According to r²SCAN, Pd8AlGe2 (space group Immm) has a PDOS(E_F) of palladium 4d orbitals per eV per atom of Pd of 0.21, a PDOS(E_F) of aluminum 3p orbitals per eV per atom of Al of 0.26, a PDOS(E_F) of germanium 4s orbitals per eV per atom of Ge of 0.061 and a PDOS(E_F) of germanium 4p orbitals per eV per atom of Ge of 0.32.